| Crystal | Symmetry | Theory | Formation energy [eV per atom] |
|---|---|---|---|
| LuFrO2 | R-3m | r²SCAN+rVV10 | -2.8 |
| MgTe2 | Pnnm | r²SCAN+rVV10 | -0.7 |
| Sr3BSbN2 | Pm-3m | r²SCAN+rVV10 | -1.3 |
| Ga2PdS4 | P2/c | DFT (r2SCAN) | -0.6 |
| CuNiThLaSi2 | P3m1 | DFT (r2SCAN) | -0.7 |
| Zr4Ru2N | Fd-3m | DFT (r2SCAN) | -0.9 |
| Rb3Li2CuSb2 | R-3m | r²SCAN+rVV10 | -0.4 |
| Zn3SbTe2 | Imm2 | r²SCAN+rVV10 | -0.3 |